Computed values

RPBE on r2SCAN geometries run on TaN (tantalum(III) nitride) (space group P-62m), Be impurity, Δμi ≤ 0 and vacancy E_f ≥ 0 as the only bounds on the rich limits, no limits from other compounds (remark: not checked against measurements; may not be converged with the cell's size; this route is in doubt) finished: equilibrium Ea for interstitial diffusion from the ground-state site, Ta-rich = 3.80 eV, equilibrium Ea for interstitial diffusion from the ground-state site, N-rich = 5.77 eV